Simulation summary

Calculations on the reaction Ru(C2H5)Cp(CO)2* → RuCp(CO)2* + C2H5* on Ru(0001) precovered with 5.0 C2H5 per nm² (lateral cell area: 1.59 nm²) with r2SCAN+rVV10//rev-vdW-DF2 (remark: the same calculation in rev-vdW-DF2 missed its lab check on clean surfaces' barriers; the layer rearranges into a higher form than its reference, and a lower one may exist; the search may have missed a lower arrangement of the layer; it binds differently on the clean surface) yield a ΔETS relative to the clean surface (gas-phase reference for both) of 2.04 eV.
With RPBE//rev-vdW-DF2, we obtain for the reaction Ir(acac)(CO)2* + O* → Ir(CO)2* + CH3C(O)2CHC(CH3)O* on Ir(111) precovered with 5.0 O per nm² (1.61 nm² cell, acac: acetylacetonate) (remark: the barrier may be too high, as the path starts above the reactants' lowest state; the clean surface's value is doubtful; only an estimate, as no saddle converged; the clean surface's cell may differ in width; it binds differently on the clean surface) a ΔETS relative to the clean surface (gas-phase reference for both) of 0.88 eV.
With rev-vdW-DF2, we obtain for the reaction Rh(cod)(Cp)* → Rh(Cp)* + cod* on Rh(111) precovered with 7.6 CO per nm² (1.57 nm² cell, cod: 1,5-cyclooctadiene) (remark: this method missed its lab check on clean surfaces' barriers; the barrier may be too high, as the path starts above the reactants' lowest state; DFT didn't follow the whole path; the clean surface's value is doubtful) a ΔETS relative to the clean surface (gas-phase reference for both) of -0.37 eV.
With r2SCAN+rVV10//rev-vdW-DF2, we obtain for the elementary step MoF6* + B* ⟶ MoF5* + BF* on B-precovered Mo(321) at 16.2 B per nm² (lateral cell area: 1.11 nm²) (remark: the same calculation in rev-vdW-DF2 missed its lab check on clean surfaces' barriers; the search may have missed a lower arrangement of the layer; the clean surface's value is doubtful; it binds differently on the clean surface) a ΔETS relative to the clean surface (gas-phase reference for both) of 2.06 eV.